DFT results

Within DFT-r2SCAN, the (100) surface plane of YAgSe2 (yttrium silver selenide) (space group P-421m, no. 113) (film thickness 13.2 Å) is found to have a VBM depth below vacuum of 6.11 eV.

A neutral oxygen monovacancy (site 5 of 6) in Ca4LuB3O10 (space group Cm, no. 8) (36-atom host supercell, chemical potentials taken from the elemental phases) was studied in r²SCAN+D4, where its ΔE_f equals 6.73 eV.

Within optPBE-vdW, the Ti-Mn-Fe-Pt compound TiMnFePt (space group F-43m, no. 216) is found to have a magnetic moment of 1.24 μB/atom.

Within DFT-r2SCAN, the (10-10) surface plane of Mg-Ir-Al compound Mg2IrAl3 (space group P63/mmc, no. 194) (film thickness 9.1 Å) is found to have an average nearest-neighbor distance of 2.706 Å, an extent of the slab's atomic coordinates along the surface normal of 7.691 Å and a closest atom–atom distance of 2.563 Å.

The (10-10) surface plane of La2Cu6P3 (lanthanum copper phosphide) (space group P-62m, no. 189) (film thickness 12.4 Å) was studied in DFT-HSE06, where its vacuum work function equals 2.69 eV.

Cs3K2AgSb2 (space group R-3m) was studied in DFT-HSE06, where its computed lowest direct band-gap energy E_dir equals 1.943 eV.

Within DFT (LDA), a platinum substitutional on nickel in Co-Ni-Al compound CoNiAl6 (space group P-6m2, no. 187) (sublattice concentration 1/4) is found to have a density of states N(E) averaged over approximately E_F ± 0.4 eV of 0.356 states/eV per atom.

Within WC, an indium substitutional on tin in β-WSnO4 (sublattice concentration 1/4) is found to have a total spin moment m_s of the cell of 1 μ_B and a maximum spin magnetic moment on a single atom of 0.282 μ_B.